Simulation summary

* hexagonal N₂TaW (P6̄m2, hexagonal): TPSS density of states within about 0.2 eV of the Fermi level 0.417 states/eV per atom, mean Fermi velocity 5.550 10⁵ m/s
* cubic CdMn (Pm3̄m, cubic): PBE (remark: not the ground state) density of states within about 0.2 eV of the Fermi level 0.886 states/eV per atom, mean Fermi velocity 3.841 10⁵ m/s, spin polarisation near the Fermi level -61.87 %, shear modulus (Hill average) 23.40 GPa, Young's modulus (Hill average) 63.39 GPa, elastic constant C11 75.64 GPa
* B2 MnPt: optB86b-vdW (remark: not the ground state) density of states within about 0.2 eV of the Fermi level 0.610 states/eV per atom, mean Fermi velocity 5.771 10⁵ m/s, spin polarisation near the Fermi level -42.49 %, largest spin moment on one atom 3.841 μB; vs experiment: MnPt (ordered): ordered moment = 4.3 μB (for Mn, neutron diffraction)
* TiAl (P-6m2): PBE density of states within about 0.2 eV of the Fermi level 1.237 states/eV per atom, mean Fermi velocity 2.953 10⁵ m/s
* MnMoN2 (P-6m2), on the lattice of WMoN2: PBEsol density of states within about 0.2 eV of the Fermi level 0.706 states/eV per atom, mean Fermi velocity 1.662 10⁵ m/s, spin polarisation near the Fermi level 27.02 %, largest spin moment on one atom 3.314 μB
* L12 Ag₃Mg, (001) in-plane biaxial strain of +1%: WC density of states within about 0.2 eV of the Fermi level 0.287 states/eV per atom, mean Fermi velocity 12.36 10⁵ m/s
* orthorhombic CoS₄V (Cmmm, orthorhombic): LDA density of states within about 0.2 eV of the Fermi level 0.637 states/eV per atom
* SnGeP2 (I-42d): PBE density of states within about 0.2 eV of the Fermi level 0.268 states/eV per atom
* Ni2CuSn (Fm-3m): MS2 density of states within about 0.2 eV of the Fermi level 0.521 states/eV per atom, mean Fermi velocity 6.469 10⁵ m/s
* rhombohedral FeNi₂O₆Te (R3, rhombohedral), (0001) in-plane biaxial strain of +1%: PBE (remark: not the ground state; doubtful) density of states within about 0.2 eV of the Fermi level 0.253 states/eV per atom, spin polarisation near the Fermi level -91.22 %, largest spin moment on one atom 3.829 μB, energy relative to the unstrained cell 1.817 meV/atom
* trigonal LuO₆ScTi₂ (P3̄m1, trigonal), +2.4% equibiaxial strain in (101̄0), other strain components zero: vdW-DF-C09 density of states within about 0.2 eV of the Fermi level 0.475 states/eV per atom, spin polarisation near the Fermi level 57.96 %, largest spin moment on one atom 0.503 μB
* tetragonal CdFeMg₂O₄ (P4/mmm, tetragonal), at 5 GPa: PBEsol density of states within about 0.2 eV of the Fermi level 0.386 states/eV per atom, spin polarisation near the Fermi level -71.01 %, largest spin moment on one atom 2.751 μB